DFT results

| Crystal | Symmetry | Case | Theory | Remark | Result |
|---|---|---|---|---|---|
| GeSiO4 | P21/c | (001) surface, 7.1 Å film | HSE06@PBE | - | VBM depth below vacuum 8.54 eV |
| TlBiSeTe | R3m | (11-20) face, thickness t = 8.7 Å | PBE+D3(BJ) | - | VBM depth below vacuum 4.49 eV |
| MoTi | Pm-3m | (110) face, thickness t = 11.1 Å | DFT (PBEsol) | - | calculated band gap E_g 0.00 eV |
| Ba3SrF4Cl4 | I4mm | - | r²SCAN+rVV10 | doubtful: it includes the strain energy of another functional's geometry | formation energy per atom -3.68 eV atom⁻¹ |